First-principles data

1. CaYPtGa (space group Amm2): PBEsol resistivity ρ at 300 K 58.3 uOhm cm